Calculated properties

formula & case & functional & remark & charge state stable for all Fermi levels in the Si band gap [e] \\
\hline
V_O–N complex near the interface of SiO$_{2}$ with Si(001), model 3 & 5.6 Å from interface 1 on the amorphous SiO$_{2}$ side & DFT (r2SCAN) & one site in one model; shallow levels aren't counted & -1 \\
Se-substituted N dangling bond (two Si neighbours) near the Si$_{4}$O$_{5}$N$_{2}$/Si(001) interface & 3.7 Å from interface 2 on the amorphous Si$_{4}$O$_{5}$N$_{2}$ side & hybrid DFT (HSE06) & one site in one model; shallow levels aren't counted & 0.00 \\
Zr on Si's site near the interface of Hf0.5Zr0.5O2/SiO2 on Si(001) & 0.4 Å into amorphous SiO$_{2}$ from interface 3 (second SiO$_{2}$/Hf$_{0.5}$Zr$_{0.5}$O$_{2}$ interface), site bonded to 4 O & DFT (r2SCAN) & one site in one model; shallow levels aren't counted & 0.00 \\
hydrogen–oxygen-vacancy complex in the vicinity of the Si(001)–HfSiO$_{4}$ interface & 0.4 Å deep in a-HfSiO$_{4}$ from interface 1 (top (001) surface of Si) & hybrid DFT (HSE06) & one site in one model; shallow levels aren't counted & 1 \\